Within r²SCAN, diamond:Bi (Fd-3m host, 0.781% Bi occupancy of the C sites, 1.4×10²¹ dopants per cm³) (periodic array of neutral dopants, at the undoped r2SCAN lattice) (remark: not checked against measurements) is found to have a calculated bandgap variation arising from impurity-induced lattice strain alone of -0.067 eV.